zinc-blende BP (space group F4̄3m), C incorporated on the P sublattice (C_P), in the q = -1 charge state | r²SCAN | nearest-neighbor C–B distance (4 B atoms) 1.72 Å | C–B stretching force constant for the 4 nearest B neighbors 5.8 eV/Å²
melt-quenched amorphous InGaZnO₄ (quench rate 270 K/ps), O atom (bonded to 1 Ga and 2 Zn; to 1 Ga and 3 Zn without the defect; 3.72 Å from the defect) at interstitial H (charge -1; as a hydroxyl; nearest metals Zn at 2.1 Å, Ga at 2.3 Å, Ga at 2.5 Å, In at 2.9 Å and In at 3.2 Å) | LAK on r2SCAN geometries (remark: such values missed their lab check; a learned potential made the glass; metals trap two of the electrons, and in HSE06 such forms are almost never as stable as charge +1; includes a lasting rearrangement of the glass) | C_Q (e²qQ/h) of ¹⁷O 4.33 MHz
surface reaction Zn(C₂H₅)₂_ads → Zn(C₂H₅)_ads + C₂H₅_ads over Ir(111) | rev-vdW-DF2 (remark: this method missed its lab check; it probably has a faster way to split; further bonds break past the saddle) | activation barrier relative to the adsorbed reactant 0.03 eV | E_TS relative to the gas-phase reactant -1.84 eV
extra Ru atom in amorphous hydrogenated SiC (SiC:H) containing 42% H, +2 charge state, Fermi level at the middle of the gap, averaged over supercells using the most stable site in each | PBEsol on r2SCAN geometries (remark: not checked against measurements; the glass is a bond-switching model) | solution energy with respect to elemental bulk Ru 3.76 eV | solution energy relative to a free ruthenium atom -4.00 eV